DFT results

DFT (PBEsol) gives Pb₃Ti₂SnO₉ in P4/mmm, No. 123 (at 6 GPa) (remark: doubtful) a reciprocal of the direction-averaged inverse hole effective mass of 0.447 m_0.
DFT (PBE) gives PdNi3GeSi3 in Pm (-1% uniaxial strain along [010]) a first-shell Si bond distance (max.) of 2.661 Å and an average transverse strain of 0.416 %.
SevenNet-0 (machine-learned potential) predicts that HfVO4 in Cmmm (-0.8% uniaxial strain along [100]) has a ΔE vs. the undeformed cell of 0.772 meV atom⁻¹ and a σ (uniaxial, tension positive) of -2.676 GPa.
r2SCAN meta-GGA gives Sn2SbI in P-6m2 a density of states within about 0.2 eV of the Fermi energy of 0.138 states/eV per atom, a Poisson's ratio (Hill) of 0.297, a polycrystalline longitudinal sound velocity of 3.007 km/s, a transverse acoustic velocity vT in polycrystalline form of 1.617 km/s and a Debye temperature from elastic constants of 165.5 K.
r2SCAN meta-GGA predicts that LaY in R3m, No. 160 has a cell volume per atom of 35.2 Å³ per atom.
SevenNet-0 (machine-learned potential) gives Sr₂FeVO₆ in P4/mmm, No. 123 (at 8 GPa) a cell volume per atom of 11.4 Å³ per atom.
HSE06 hybrid DFT gives alpha-cristobalite-like carbon dioxide (at 4 GPa) a calculated E_gap of 8.92 eV.
r2SCAN meta-GGA predicts that PbMgS₂ in I4/mcm, No. 140 has a reciprocal of the direction-averaged inverse hole effective mass of 0.329 m_0.